Formula	System	Method	Remark	0 K thermochemical threshold energy [eV]
gas-phase ion-pair formation e⁻ + GaH2(SiMe3) → GaH(SiMe3)⁺ + H⁻ + e⁻	-	B2GP-PLYP-D3(BJ)//ωB97X-D3(BJ)	not checked against measurements	8.52
dissociative ionization of gas-phase InOI by electron impact to give InI⁺ + O + 2e⁻	-	CCSD(T)//ωB97X-D3(BJ)	not checked against measurements	11.18
the gas-phase dissociative electron attachment e⁻ + MoCl5(SMe2) → MoCl4(SMe2)⁻ + Cl	-	B2GP-PLYP-D3(BJ)//ωB97X-D3(BJ)	not checked against measurements	-0.67
gas-phase ion-pair formation e⁻ + Hf(NMe2)2(OH) → Hf(NMe2)2⁺ + OH⁻ + e⁻	-	B2GP-PLYP-D3(BJ)//ωB97X-D3(BJ)	not checked against measurements	9.42
gas-phase dissociative ionization e⁻ + Ge(NHMe)4 → Ge(NHMe)3⁺ + NHMe + 2 e⁻	-	ωB97M-V//ωB97X-D3(BJ)	not checked against measurements	9.08
the gas-phase dissociative electron attachment e⁻ + Co(O)H2 → Co(O)H⁻ + H	-	CCSD(T)//ωB97X-D3(BJ)	not checked against measurements; some of this molecule's thresholds have a large triples correction; spin-contaminated; a species has a lower, rearranged form; the neutral has a lower form	-0.64
dissociative electron capture by gaseous InCl2I to give InCl2⁻ and atomic iodine	-	ωB97M-V//ωB97X-D3(BJ)	not checked against measurements	-0.75
dissociative ionization of gas-phase MgHCl by electron impact to give MgCl⁺ + H + 2e⁻	-	r2SCAN-D4//ωB97X-D3(BJ)	not checked against measurements	10.60
gas-phase dissociative ionization e⁻ + MoO2Cl2(SMe2) → MoOCl2(SMe2) + O⁺ + 2 e⁻	-	PBE0-D3(BJ)//ωB97X-D3(BJ)	not checked against measurements; a ground state's spin is unsure	19.19
gas-phase dissociative ionization e⁻ + Ti(OMe)2 → Ti(OMe)⁺ + OCH3 + 2 e⁻	-	CCSD(T)//ωB97X-D3(BJ)	not checked against measurements	11.27
the gas-phase ion-pair formation e⁻ + ZnMePh → ZnMe⁺ + Ph⁻ + e⁻	-	r2SCAN-D4//ωB97X-D3(BJ)	not checked against measurements	9.89
electron-induced loss of a singly charged chlorine cation from gas-phase SnOCl leaving neutral SnO and 2 free electrons	-	CCSD(T)//ωB97X-D3(BJ)	not checked against measurements	14.57
dissociative electron ionisation of isolated CF3CH2CHF2 to CHF2CHCF3⁺ + H + 2e⁻ (cation rearranged)	parent molecule: 1,1,1,3,3-pentafluoropropane	B2GP-PLYP-D3(BJ)//ωB97X-D3(BJ)	this method's mean absolute error is over its lab check's limit	13.47
the gas-phase ion-pair formation e⁻ + AlMe2I → AlMeI⁺ + CH3⁻ + e⁻	-	B2GP-PLYP-D3(BJ)//ωB97X-D3(BJ)	not checked against measurements	10.09
loss of F⁻ from PFBr on gas-phase electron attachment to leave neutral PBr	-	CCSD(T)//ωB97X-D3(BJ)	not checked against measurements	1.38
the gas-phase dissociative electron attachment e⁻ + Zr(OMe)4(CO) → Zr(OMe)3(CO) + OCH3⁻	-	B2GP-PLYP-D3(BJ)//ωB97X-D3(BJ)	not checked against measurements	2.97